Simulation summary

theta-manganese mononitride, +3% [110] uniaxial strain by DFT-r2SCAN => density of states within about 0.4 eV of the Fermi level 0.298 states/eV per atom, highest zone-centre vibration of the computed cell 563.9 cm⁻¹, largest spin moment on one atom 3.465 μB, uniaxial stress, positive in tension 5.940 GPa; vs observed: unstrained MnN (θ, tetragonally distorted rocksalt, I4/mmm): ordered moment 3.3 μB (for Mn, 298 K, neutron powder diffraction)
Hf3ZrB4 in Cm by DFT-r2SCAN => density of states within about 0.4 eV of the Fermi level 0.507 states/eV per atom, highest zone-centre vibration of the computed cell 605.4 cm⁻¹, energy of mixing from HfB and ZrB in the Cmcm structure 3.003 meV/atom
TaMoAu in Cmmm, no. 65 by DFT-PBEsol => density of states within about 0.4 eV of the Fermi level 0.664 states/eV per atom, shear modulus (Hill average) 63.21 GPa, Young's modulus (Hill average) 173.8 GPa, highest zone-centre vibration of the computed cell 232.6 cm⁻¹, Poisson's ratio (Hill average) 0.374, longitudinal speed of sound in a polycrystal 4.441 km/s
TiAuInGa in Pmmm by DFT-HSE06 => density of states within about 0.4 eV of the Fermi level 0.406 states/eV per atom, highest zone-centre vibration of the computed cell 243.7 cm⁻¹, energy of mixing from TiAuIn2 and TiAuGa2 in the P4/mmm structure 26.31 meV/atom
Ca2IrPdZn in Cm, no. 8 by DFT-PBEsol => density of states within about 0.4 eV of the Fermi level 0.382 states/eV per atom
Zr3Zn2In in P4/mmm by DFT-PBEsol => density of states within about 0.4 eV of the Fermi level 0.796 states/eV per atom
NbZr2Zn3 in P4/mmm, no. 123 by r²SCAN+rVV10 => density of states within about 0.4 eV of the Fermi level 0.616 states/eV per atom
trisilver arsenate in P-43n, no. 218, +3% biaxial (001) strain at constant perpendicular cell length by SCAN => density of states within about 0.4 eV of the Fermi level 0.233 states/eV per atom
LaNdIn2O2 in Imma, no. 74 by PBEsol+SOC => density of states within about 0.4 eV of the Fermi level 1.276 states/eV per atom, largest spin moment on one atom 2.916 μB, largest orbital moment on one atom, in size 2.218 μB, energy of mixing from LaInO and NdInO in the P4/nmm structure 5.977 meV/atom
Ag10InSn in C2/m, no. 12, (001) biaxial strain, ε = +3% by DFT-HSE06 => density of states within about 0.4 eV of the Fermi level 0.236 states/eV per atom, mean in-plane stress, positive in tension 0.880 GPa
Cs4In4PoTe3 in I4mm, no. 107 by DFT-PBEsol => density of states within about 0.4 eV of the Fermi level 0.266 states/eV per atom
Au8Mn3Cu in C2/m, no. 12 by DFT-HSE06 => density of states within about 0.4 eV of the Fermi level 0.299 states/eV per atom, spin polarisation near the Fermi level -16.03 %, largest spin moment on one atom 4.493 μB
Ta2CSeS in Cm, no. 8 by HSE06+D3(BJ) => density of states within about 0.4 eV of the Fermi level 0.170 states/eV per atom
Ti4Co7Ni in P2/m, no. 10, pressurized to 10 GPa by optB86b-vdW => density of states within about 0.4 eV of the Fermi level 1.334 states/eV per atom
Nb4Rh4Sn3Sb in P-43m, on the lattice of Nb4Rh4Bi3Sb by SOGGA => density of states within about 0.4 eV of the Fermi level 0.898 states/eV per atom
TaNbW8Mo2 in Cm by HSE12s+SOC => density of states within about 0.4 eV of the Fermi level 0.315 states/eV per atom, energy of mixing from NbW4Mo and TaW4Mo in the Amm2 structure 0.078 meV/atom